Calculations on TS4 for the aqueous cleavage of the Si-O bond in the SiF₃-OSiH₃ cluster model of SiO₂ by HF₂⁻ (6 further explicit waters, etchant at 1 mol/L, associative path; at this point: Si-O breaks) with B3LYP-D4/C-PCM yield a r(Si–O_leaving) of 3.271 angstrom and an imaginary frequency (absolute value) of 31 cm^-1.